Calculations on the neutral point defect V_N (site 2 of 2) in CoN₂O₂I (Pnma) (48-atom cell) with r²SCAN+D3(BJ) yield a total spin moment m_s of the cell of 1 μB and a largest on-site spin moment of 1.126 μB.
Calculations on Pd substituting for Ni (site 1 of 2) in SrNi4O8 (R-3m) (1 in 8) with r²SCAN+rVV10 yield a total spin moment m_s of the cell of 4 μB and a largest on-site spin moment of 0.874 μB.